{"formula": "GaAl3P3Sb", "sg": "Cm", "case": "-3% uniaxial strain along [010]", "xc": "PET-OMat-S (machine-learned potential)", "energy relative to the unstrained cell [meV/atom]": 6.642, "uniaxial stress, positive in tension [GPa]": -2.982}
{"formula": "CaO", "case": "uniaxially strained by -1.6% along [110]", "xc": "DFT-PBEsol", "energy relative to the unstrained cell [meV/atom]": 2.299, "uniaxial stress, positive in tension [GPa]": -3.179}